Simulation summary

Q: What does GGA-PBEsol give for Nb₅NiAl₂ (space group I4/mcm)?
A: The enthalpy of formation is -0.22 eV/atom.

Q: What does r²SCAN give for L21 Mn₂TiSi?
A: The orientationally averaged coefficient of linear thermal expansion αL at 300 K from fully quasiharmonic r²SCAN calculations is 11.5 ppm/K and the degree of cancellation of the positive thermal expansivity contribution by negative-γ phonon modes at T = 300 K (r2SCAN meta-GGA) is 0.00 %.

Task: estimate the Boltzmann equation in r2SCAN result for SnGeSiO₆ (space group P312) (temperature: 300).
Answer: r2SCAN BTE lattice thermal conductivity at 300 K, averaged over x, y and z 30.58 W m⁻¹ K⁻¹, minimum over directions of the r2SCAN lattice thermal conductivity (LTC) at 300 K 29.8 W m⁻¹ K⁻¹, anisotropy factor κ_lat(max)/κ_lat(min) at T = 300 K from the BTE with the r2SCAN meta-GGA 1.08, ⟨Γ/ω⟩ (phonon BTE, r2SCAN, 300 K) 0.67 % and ratio of coherence conductivity κc to total lattice thermal conductivity κL at 300 K (BTE with the r2SCAN functional) 0.69 %

Q: What does r2SCAN+rVV10 give for the (10-13) surface of Hf4GeN3 (space group P63/mmc)?
A: The surface energy σ is 2.23 J m⁻².

Q: What does GGA-PBEsol give for LuPd₂Ag₂ (space group Cmmm)?
A: The enthalpy of formation is -0.59 eV/atom.

Task: estimate the r2SCAN+U result for Mg₂Ni₃O₈ (space group R-3m).
Answer: calculated bandgap energy 1.92 eV

Task: estimate the HSE06+D3 result for dicopper sulfide (space group P-3m1).
Answer: magnetization M 0.00 μB/atom

Q: What does r²SCAN give for the (01-12) surface plane of Cs₃Mo₂N₅ (space group R-3c)?
A: The IP is 3.10 eV.

Q: What does r2SCAN+rVV10 give for K₂Na₂InAl₃Bi₄Sb₁₂ (space group Pm)?
A: The bulk modulus is 25 GPa.

Q: What does Meep, on r2SCAN give for Gd3RuN4 (space group Pmmm)?
A: The extinction ratio of the wire grid at 193 nm is 34.6 dB and the wire-grid transmittance T at λ = 193 nm is 26 %.

Task: estimate the r2SCAN+rVV10 result for Cs₃BiSe₃ (space group P2₁3).
Answer: maximum M2 (longitudinal acoustic mode) 145.27 10⁻¹⁵ s³/kg, max. Brillouin FOM (n⁷p²/ρv) 764 10⁻⁹ m² s/kg, pressure derivative of the average refractive index (dn/dP) 81.73 10⁻³ per GPa and stress-optical constant C_max 30.61 per TPa

Task: estimate the r²SCAN result for Pd5Cu2In2 (space group P4/mmm).
Answer: crystallographic density Dx 10.77 g/cm3, formation energy ΔEcp relative to the most competing phases 35 meV atom⁻¹, cohesive energy 4.07 eV/atom and density of states at the Fermi energy 0.27 per eV per atom